Simulation summary

According to HSE, diffusion of interstitial Be in Ge-I (path: the lowest for long-range travel, charge +2) (remark: the same calculation in r2SCAN missed its lab check) has a hydrostatic component of the migration elastic dipole, saddle vs orientation-averaged minimum, positive for lattice expansion of -1.4 eV.